Relaxed structures from a DFT study of the reaction C2H5* → H* + C2H4(g) (β-hydride elimination; the group's β H atom goes to a surface N atom that is three or more bonds from its site) at two bonded surface atoms (In-C2H5 and N-H) on otherwise clean InN(10-10)

They can include metastable forms and reference structures, such as a clean host or a free molecule. Learned potentials proposed many of the starting structures, and made any amorphous part.

A slab (C2H22In48N48), relaxed in r2SCAN+rVV10 with the first 48 atoms held:
120
Lattice="14.1508 0 0 0 11.4112 0 0 0 25" pbc="T T F"
H 0 5.147 6
H 3.538 5.147 6
H 7.075 5.147 6
H 10.613 5.147 6
H 0 10.852 6
H 3.538 10.852 6
H 7.075 10.852 6
H 10.613 10.852 6
H 0 2.487 6.701
H 3.538 2.487 6.701
H 7.075 2.487 6.701
H 10.613 2.487 6.701
H 0 8.193 6.701
H 3.538 8.193 6.701
H 7.075 8.193 6.701
H 10.613 8.193 6.701
In 0 0 7.658
In 3.538 0 7.658
In 7.075 0 7.658
In 10.613 0 7.658
N 0 2.165 7.658
N 3.538 2.165 7.658
N 7.075 2.165 7.658
N 10.613 2.165 7.658
In 0 5.706 7.658
In 3.538 5.706 7.658
In 7.075 5.706 7.658
In 10.613 5.706 7.658
N 0 7.87 7.658
N 3.538 7.87 7.658
N 7.075 7.87 7.658
N 10.613 7.87 7.658
In 1.769 2.853 8.68
In 5.307 2.853 8.68
In 8.844 2.853 8.68
In 12.382 2.853 8.68
N 1.769 5.018 8.68
N 5.307 5.018 8.68
N 8.844 5.018 8.68
N 12.382 5.018 8.68
In 1.769 8.558 8.68
In 5.307 8.558 8.68
In 8.844 8.558 8.68
In 12.382 8.558 8.68
N 1.769 10.723 8.68
N 5.307 10.723 8.68
N 8.844 10.723 8.68
N 12.382 10.723 8.68
N 1.779 2.14 10.704
N 5.308 2.125 10.691
N 8.828 2.143 10.711
N 12.384 2.134 10.707
In 1.766 5.649 10.734
In 8.846 5.649 10.735
In 5.308 5.666 10.721
In 12.383 5.651 10.742
N 1.768 7.829 10.702
N 5.309 7.841 10.704
N 8.844 7.83 10.703
N 12.382 7.833 10.704
In 1.768 11.372 10.734
In 5.307 11.362 10.734
In 8.845 11.374 10.735
In 12.383 11.364 10.737
In 0.01 2.841 11.705
In 3.563 2.834 11.724
In 7.043 2.831 11.737
In 10.607 2.843 11.698
In 0.001 8.551 11.697
In 3.534 8.554 11.689
In 7.081 8.56 11.691
In 10.613 8.551 11.695
N 0.003 4.997 11.775
N 3.551 4.996 11.751
N 7.063 4.992 11.757
N 10.61 4.999 11.774
N 0.002 10.705 11.767
N 3.535 10.702 11.758
N 7.078 10.71 11.766
N 10.612 10.705 11.765
N 0.006 2.117 13.792
N 10.613 2.118 13.785
N 3.572 2.153 13.765
N 7.032 2.154 13.805
In 3.5 5.642 13.821
In 7.111 5.648 13.823
N 0.007 7.816 13.781
N 3.542 7.8 13.774
N 7.072 7.805 13.777
N 10.608 7.818 13.781
In 3.532 0 13.858
In 0.011 5.658 13.895
In 10.612 5.662 13.893
In 0.002 11.373 13.884
In 7.081 11.407 13.875
In 10.616 11.373 13.882
In 8.828 2.984 14.542
In 12.385 2.999 14.549
In 1.779 8.71 14.535
In 5.305 8.734 14.495
In 8.838 8.712 14.537
In 12.384 8.699 14.541
In 1.798 2.971 14.563
N 5.308 4.945 14.753
N 1.781 5.006 14.84
N 8.836 5.011 14.836
N 12.384 5.021 14.83
N 1.78 10.729 14.817
N 5.303 10.739 14.794
N 8.84 10.73 14.819
N 12.384 10.719 14.822
In 5.294 2.752 14.977
H 5.305 5.289 15.716
H 2.986 1.206 16.677
C 4.92 2.158 17.042
H 2.877 2.935 17.118
H 5.439 1.211 17.202
C 3.424 1.997 17.298
H 5.354 2.902 17.713
H 3.207 1.721 18.335

A slab (H18In48N48), relaxed in r2SCAN+rVV10 with the first 48 atoms held:
114
Lattice="14.1508 0 0 0 11.4112 0 0 0 25" pbc="T T F"
H 0 5.147 6
H 3.538 5.147 6
H 7.075 5.147 6
H 10.613 5.147 6
H 0 10.852 6
H 3.538 10.852 6
H 7.075 10.852 6
H 10.613 10.852 6
H 0 2.487 6.701
H 3.538 2.487 6.701
H 7.075 2.487 6.701
H 10.613 2.487 6.701
H 0 8.193 6.701
H 3.538 8.193 6.701
H 7.075 8.193 6.701
H 10.613 8.193 6.701
In 0 0 7.658
In 3.538 0 7.658
In 7.075 0 7.658
In 10.613 0 7.658
N 0 2.165 7.658
N 3.538 2.165 7.658
N 7.075 2.165 7.658
N 10.613 2.165 7.658
In 0 5.706 7.658
In 3.538 5.706 7.658
In 7.075 5.706 7.658
In 10.613 5.706 7.658
N 0 7.87 7.658
N 3.538 7.87 7.658
N 7.075 7.87 7.658
N 10.613 7.87 7.658
In 1.769 2.853 8.68
In 5.307 2.853 8.68
In 8.844 2.853 8.68
In 12.382 2.853 8.68
N 1.769 5.018 8.68
N 5.307 5.018 8.68
N 8.844 5.018 8.68
N 12.382 5.018 8.68
In 1.769 8.558 8.68
In 5.307 8.558 8.68
In 8.844 8.558 8.68
In 12.382 8.558 8.68
N 1.769 10.723 8.68
N 5.307 10.723 8.68
N 8.844 10.723 8.68
N 12.382 10.723 8.68
N 1.779 2.134 10.707
N 5.307 2.132 10.694
N 8.834 2.134 10.707
N 12.382 2.13 10.707
In 1.767 5.66 10.733
In 5.307 5.667 10.72
In 8.846 5.66 10.733
In 12.382 5.654 10.741
N 1.78 7.84 10.706
N 5.307 7.838 10.694
N 8.834 7.84 10.706
N 12.382 7.837 10.707
In 1.767 11.365 10.733
In 5.307 11.373 10.72
In 8.846 11.365 10.733
In 12.382 11.36 10.741
In 0.006 2.843 11.699
In 3.558 2.84 11.716
In 7.056 2.84 11.716
In 10.607 2.843 11.699
In 0.006 8.548 11.7
In 3.557 8.546 11.716
In 7.056 8.546 11.715
In 10.607 8.548 11.7
N 0.005 4.999 11.775
N 3.551 4.996 11.762
N 7.062 4.996 11.762
N 10.608 4.999 11.775
N 0.005 10.704 11.775
N 3.551 10.702 11.762
N 7.062 10.702 11.762
N 10.608 10.704 11.775
N 0.004 2.115 13.788
N 3.561 2.127 13.782
N 7.052 2.127 13.782
N 10.609 2.115 13.788
In 3.489 5.678 13.821
In 7.124 5.678 13.821
N 0.005 7.822 13.789
N 3.564 7.833 13.782
N 7.05 7.833 13.782
N 10.608 7.822 13.789
In 3.488 11.385 13.821
In 7.125 11.385 13.821
In 0.001 5.665 13.893
In 10.612 5.665 13.893
In 0 11.37 13.894
In 10.613 11.37 13.894
In 1.784 2.99 14.548
In 8.829 2.99 14.548
In 12.382 2.997 14.547
In 1.785 8.696 14.548
In 8.828 8.696 14.549
In 12.382 8.702 14.548
N 1.779 5.016 14.838
N 5.307 4.963 14.764
N 8.834 5.016 14.838
N 12.382 5.018 14.832
N 1.779 10.722 14.839
N 5.307 10.668 14.76
N 8.834 10.722 14.839
N 12.382 10.723 14.833
In 5.306 2.79 14.885
In 5.307 8.496 14.882
H 5.307 5.321 15.721
H 5.307 11.018 15.72
